First-principles data

Task: estimate the PET-OMat-S (machine-learned potential) result for Co2 Ni1 Ru3 (space group #38).
Answer: volume 12.3 Å³ per atom